First-principles data

| compound | case | functional | Mo–N(ammine) bond distance [Å] | min. Mo–water bond length [Å] | longest Mo–OH2 bond length [Å] |
|---|---|---|---|---|---|
| [Mo(NH3)(H2O)5]3+ (solvent: water) | spin-3/2 octahedral complex | B3LYP-D4/C-PCM with no outer waters | 2.180 | 2.139 | 2.166 |